DFT results

formula	space group	system	theory	remark	result
TiTa2Sb	P42/mmc	-	optB88-vdW	-	theoretical energy band gap 0.0 eV
Be4Te3Se	Amm2	-	r²SCAN	-	theoretical minimum vertical band gap 2.385 eV
K2SrSnTe4	I-42m	-0.75% uniaxial strain along [100]	SevenNet-0+D3(BJ) (machine-learned potential)	-	cell volume per atom 34 Å3/atom
Ni5Ag	P4/mmm	-	r²SCAN	-	near-Fermi-level density of states (DOS, window half-width ≈ 0.2 eV) 1.130 states/eV per atom; DOS spin polarization near E$_{F}$ -72.12 %; largest local spin magnetic moment μ$_{spin}$ 0.799 μ_B
Hf$_{3}$Te	Pm$\bar{3}$n, no. 223	-	r²SCAN	without LO-TO splitting	highest phonon wavenumber at q = 0 (without LO–TO splitting) 192 1/cm
Ti$_{2}$TaMo$_{3}$	Pm, no. 6	-	r²SCAN	-	near-Fermi-level density of states (DOS, window half-width ≈ 0.4 eV) 0.864 states/eV per atom; max. Γ phonon freq. (computed cell) 278.8 1/cm
ScTi2Si2	P4/mbm	-	optB88-vdW	-	near-Fermi-level density of states (DOS, window half-width ≈ 0.2 eV) 1.091 states/eV per atom
Th$_{2}$N$_{2}$Se	P$\bar{3}$m1, no. 164	+2% uniaxial strain along [1-100]	r²SCAN	-	static ε$_{r}$ 22
RaBi2O6	P-31m	-	PET-MAD-S 1.6 (machine-learned potential)	-	cell volume per atom 18 Å3/atom
Ti$_{2}$FeIr$_{2}$PdAl$_{2}$	P$\bar{4}$m2, no. 115	+1% biaxial strain in the (001) plane	MN15-L	-	near-Fermi-level density of states (DOS, window half-width ≈ 0.2 eV) 0.532 states/eV per atom; DOS spin polarization near E$_{F}$ -8.23 %; largest local spin magnetic moment μ$_{spin}$ 2.409 μ_B
Ni5Au	P4/mmm	-	r2SCAN+rVV10	-	E$_{f}$ 0.1 eV/atom
HfRhSi2	Pmn21	-	AM05	-	near-Fermi-level density of states (DOS, window half-width ≈ 0.2 eV) 0.378 states/eV per atom
Ba$_{2}$NbO$_{4}$	I4/mmm, no. 139	-	MACE-MPA-0 (machine-learned potential)	-	E$_{f}$ -2.8 eV/atom
MoNi$_{2}$	Fd$\bar{3}$m, no. 227	-	vdW-DF	-	cell volume per atom 13 Å3/atom
InAl$_{2}$GaBAs$_{5}$	Cm, no. 8	-	PET-MAD-S 1.6 (machine-learned potential)	-	VRH shear modulus G 44.64 GPa; Hill Young's modulus E$_{H}$ 110.7 GPa; max. Γ phonon freq. (computed cell) 576.6 1/cm; alloy formation enthalpy from the Imm2 parent compounds InAl$_{2}$B$_{2}$As$_{5}$ and InAl$_{2}$Ga$_{2}$As$_{5}$ 16.06 meV atom⁻¹; polycrystalline Poisson's ratio ν (Hill average) 0.240; estimated Vickers hardness (empirical correlation) 6.740 GPa
Ba2CuAl2	R-3m	-	r²SCAN	-	cell volume per atom 33 Å3/atom
SrCaAuBi	F$\bar{4}$3m, no. 216	-	LDA	-	polycrystalline Poisson's ratio ν (Hill average) 0.302; v$_{L}$ (polycrystal) 3.100 km s⁻¹; v$_{t}$ (polycrystal) 1.651 km s⁻¹; Debye temperature from elastic wave velocities 183.0 K
RhGe2	Fm-3m	-	HSE06	without LO-TO splitting	highest phonon wavenumber at q = 0 (without LO–TO splitting) 189 1/cm
CoPt$_{2}$Ni	P2/m, no. 10	+1.2% biaxial strain in the (001) plane	WC	-	total magnetic moment per atom 0.8 Bohr magnetons per atom
K$_{2}$YBiS$_{4}$	P2/m, no. 10	+2.25% uniaxial strain along [100], other dimensions held	r2SCAN+D3(BJ)	-	energy relative to the unstrained structure 3.889 meV atom⁻¹; σ (uniaxial, tension positive) 2.085 GPa
LuBS$_{3}$	C2/m, no. 12	on the lattice of LaBS3	r2SCAN+D3(BJ)-ATM+SOC	-	theoretical energy band gap 2.3 eV
Ca2Bi2O7	C2/m	-	M05	-	theoretical minimum vertical band gap 3.748 eV
HfV$_{3}$C$_{4}$	Pm$\bar{3}$m, no. 221	-	RPA@r2SCAN	-	E$_{f}$ -0.5 eV/atom
Mg2La2Ag3AuIn2	C2	-	PBEsol	-	frequency of the lowest Γ-point optical mode (negative values denote imaginary frequencies) 32.48 1/cm
AlBNP	Pmm2, no. 25	-3% biaxial strain in the (010) plane, other dimensions held	HSE06	-	near-Fermi-level density of states (DOS, window half-width ≈ 0.2 eV) 0.129 states/eV per atom; energy relative to the unstrained structure 24.74 meV atom⁻¹; average in-plane stress (tensile positive) -12.38 GPa
Zr$_{2}$Pd$_{3}$Si	R$\bar{3}$m, no. 166	-	LDA	doubtful: it includes the strain energy of another functional's geometry	E$_{f}$ -0.7 eV/atom
LuCuCd	P6$_{3}$/mmc, no. 194	-	PET-MAD-S 1.6 (machine-learned potential)	-	cell volume per atom 20 Å3/atom
NaSrRhF6	P312	-	HISS	doubtful	average electron effective mass 4.18 m0
Li$_{2}$TeF$_{6}$	P$\bar{3}$1m, no. 162	-	r²SCAN	-	hole eff. mass (directional harmonic avg.) 1.415 m0
Te$_{3}$SeO$_{8}$	Ama2, no. 40	-	rVV10	doubtful	average electron effective mass 0.62 m0
PtCdF$_{6}$	R$\bar{3}$, no. 148	-	PBEsol	without LO-TO splitting	highest phonon wavenumber at q = 0 (without LO–TO splitting) 603 1/cm
CsPbIrH$_{6}$	P3m1, no. 156	-	rMGGAC	-	average electron effective mass 0.98 m0